First-principles data

Q: What does binary-encounter-Bethe (BEB) theory on G0W0 levels//ωB97X-D3(BJ) give for gaseous GeEt2Cl2 (name: dichlorodiethylgermane) (remark: not checked against measurements)?
A: The total ionisation cross section σ<sub>ion</sub> for 100 eV electrons is 21.3 Å², the total ionisation cross section σ<sub>ion</sub> for 200 eV electrons is 16.4 Å², the total ionisation cross section σ<sub>ion</sub> for 500 eV electrons is 9.38 Å² and the total ionisation cross section σ<sub>ion</sub> for 1000 eV electrons is 5.62 Å².

Q: What does binary-encounter-Bethe (BEB) theory on G0W0 levels//ωB97X-D3(BJ) give for gaseous Ti(NCO)(OMe)3 (name: (isocyanato)trimethoxotitanium) (remark: not checked against measurements)?
A: The total ionisation cross section σ<sub>ion</sub> for 100 eV electrons is 22.5 Å², the total ionisation cross section σ<sub>ion</sub> for 200 eV electrons is 18.8 Å², the total ionisation cross section σ<sub>ion</sub> for 500 eV electrons is 11.5 Å² and the total ionisation cross section σ<sub>ion</sub> for 1000 eV electrons is 7.07 Å².

Task: estimate the binary-encounter-Bethe (BEB) theory on G0W0 levels//ωB97X-D3(BJ) result for gaseous ZrCl4(OMe2) (name: tetrachloro(dimethyl ether)zirconium) (remark: not checked against measurements).
Answer: total ionisation cross section σ<sub>ion</sub> for 100 eV electrons 24.7 Å², total ionisation cross section σ<sub>ion</sub> for 200 eV electrons 19.4 Å², total ionisation cross section σ<sub>ion</sub> for 500 eV electrons 11.3 Å² and total ionisation cross section σ<sub>ion</sub> for 1000 eV electrons 6.79 Å²

Task: estimate the binary-encounter-Bethe (BEB) theory on Hartree-Fock orbitals with an ωB97M-V threshold result for gaseous NbF5(OMe2) (name: (dimethyl ether)pentafluoroniobium) (remark: not checked against measurements).
Answer: total ionisation cross section σ<sub>ion</sub> for 100 eV electrons 14.0 Å², total ionisation cross section σ<sub>ion</sub> for 200 eV electrons 12.7 Å², total ionisation cross section σ<sub>ion</sub> for 500 eV electrons 8.32 Å² and total ionisation cross section σ<sub>ion</sub> for 1000 eV electrons 5.27 Å²